Calculated properties

Calculations on monoclinic HfTi5C5 in C2/m, no. 12 with DFT-r2SCAN yield a heat of formation of -0.9 eV per atom. Calculations on Heusler MgNi2Sn with DFT-r2SCAN yield a heat of formation of -0.2 eV per atom.